BeHoSi (P-6m2, #187) by r2SCAN -> mean energy for a set of vacant lattice sites 2.68 eV
Al2MoOs3 (P-3m1, #164) by r2SCAN -> mean energy for a set of vacant lattice sites 1.55 eV
Ba15KLi8Sc8Si16 (P1, #1) by r2SCAN+rVV10 -> mean energy for a set of vacant lattice sites 1.54 eV
Al3MoZr2 (Cmcm, #63) by r2SCAN -> mean energy for a set of vacant lattice sites 2.43 eV
PaGe (Pnma) by r2SCAN -> mean energy for a set of vacant lattice sites 2.06 eV
Fe5Ge (P-3m1, #164) by r2SCAN -> mean energy for a set of vacant lattice sites 0.99 eV
HfSi2Ta3 (Fmm2, #42) by r2SCAN -> mean energy for a set of vacant lattice sites 2.65 eV